ordered TiPtAuIn0.5Al0.5 (P-4m2) by r2SCAN => lowest optical phonon at the zone centre (negative if imaginary) 31.18 cm⁻¹
ordered ZnSe0.2Te0.8 (I-4m2) by PBEsol => lowest optical phonon at the zone centre (negative if imaginary) 42.52 cm⁻¹
Ga3AlP2Sb2 (P3m1) by MACE-MPA-0 (machine-learned potential) => lowest optical phonon at the zone centre (negative if imaginary) 38.20 cm⁻¹
ordered Hg0.4Zn0.6S0.4Te0.6 (R3m) by PET-OMAD-S (machine-learned potential) => lowest optical phonon at the zone centre (negative if imaginary) 17.27 cm⁻¹
YTi2N3 (I4/mmm) by r2SCAN => lowest optical phonon at the zone centre (negative if imaginary) 185.4 cm⁻¹
Ca3Nb2O8 (C2/m) by r2SCAN => lowest optical phonon at the zone centre (negative if imaginary) 35.37 cm⁻¹, mean electronic relative permittivity 3.456, long-wavelength refractive index (mean over directions) 1.859
Ti2GaN (R-3m), at 5 GPa by PET-OMAD-S (machine-learned potential) => lowest optical phonon at the zone centre (negative if imaginary) 142.1 cm⁻¹
zinc metaborate (ZnB2O4) (C2/c) by PBEsol+U => lowest optical phonon at the zone centre (negative if imaginary) 135.8 cm⁻¹
GST124 (GeSb2Te4) (R3m), +3% uniaxial strain along [11-20], other dimensions held by rVV10 => lowest optical phonon at the zone centre (negative if imaginary) 28.74 cm⁻¹
TiCr5 (C2/m), -2.4% biaxial strain in the (010) plane, other dimensions held by MACE-MPA-0 (machine-learned potential) => lowest optical phonon at the zone centre (negative if imaginary) 185.4 cm⁻¹
KLi2SbSe3S (Cm) by PBEsol => lowest optical phonon at the zone centre (negative if imaginary) 50.13 cm⁻¹
BeZn5Te6 (P3m1) by r2SCAN => lowest optical phonon at the zone centre (negative if imaginary) 28.41 cm⁻¹, mean electronic relative permittivity 7.585, long-wavelength refractive index (mean over directions) 2.754
CuGa2AsS2 (I-4m2), +1% uniaxial strain along [100] by PBEsol => lowest optical phonon at the zone centre (negative if imaginary) 68.86 cm⁻¹
scandium vanadate (ScVO4) (Cmcm) by r2SCAN => lowest optical phonon at the zone centre (negative if imaginary) 141.7 cm⁻¹, mean electronic relative permittivity 4.125, long-wavelength refractive index (mean over directions) 2.031
Co3Cu2Ge (Cmmm) by MACE-MPA-0 (machine-learned potential) => lowest optical phonon at the zone centre (negative if imaginary) 102.7 cm⁻¹
KTaN2 (I-42d) by PBEsol => lowest optical phonon at the zone centre (negative if imaginary) 78.87 cm⁻¹, mean electronic relative permittivity 5.604, long-wavelength refractive index (mean over directions) 2.367, birefringence (extraordinary less ordinary index) 0.070